Simulation summary

At the r2SCAN level, Li$_{3}$AgNb$_{2}$O$_{4}$ in R-3m, no. 166 shows a mass density of 5.73 g/cc, a decomposition energy ΔE$_{d}$ (compound minus competing phases) of 49 meV atom⁻¹, a cohesive energy of the solid of 5.27 eV atom⁻¹ and a Fermi-level density of states of 0.08 per eV per atom.

At the PBE level, KSrCoH6 in P63mc shows a mass density of 3.01 g/cc and a cohesive energy of the solid of 2.72 eV atom⁻¹.

At the PBE level, Gd2O2Te in I4/mmm shows a mass density of 7.85 g/cc, a decomposition energy ΔE$_{d}$ (compound minus competing phases) of -121 meV atom⁻¹ and a cohesive energy of the solid of 6.13 eV atom⁻¹.

At the r2SCAN level, CoBeP in Pnma, no. 62 shows a mass density of 5.18 g/cc, a cohesive energy of the solid of 4.29 eV atom⁻¹ and a Fermi-level density of states of 0.29 per eV per atom.

At the r2SCAN level, Ca$_{2}$YRuO$_{6}$ in P2$_{1}$, no. 4 shows a mass density of 4.81 g/cc, a decomposition energy ΔE$_{d}$ (compound minus competing phases) of 9 meV atom⁻¹ and a cohesive energy of the solid of 5.89 eV atom⁻¹.

At the r2SCAN+rVV10 level, MnS·H2O in Pmmn shows a mass density of 2.81 g/cc and a cohesive energy of the solid of 3.82 eV atom⁻¹.

At the r2SCAN level, LiIn in P6$_{3}$/mmc, no. 194 shows a mass density of 4.93 g/cc, a cohesive energy of the solid of 2.27 eV atom⁻¹ and a Fermi-level density of states of 0.20 per eV per atom. When LiIn (Fd-3m) is measured, the density is 5.158 g/cm³ (single crystal, 293 K).

According to PBE, Ca$_{2}$Y$_{2}$S$_{5}$ in C2/m, no. 12 has a mass density of 3.01 g/cc, a decomposition energy ΔE$_{d}$ (compound minus competing phases) of 55 meV atom⁻¹ and a cohesive energy of the solid of 5.14 eV atom⁻¹.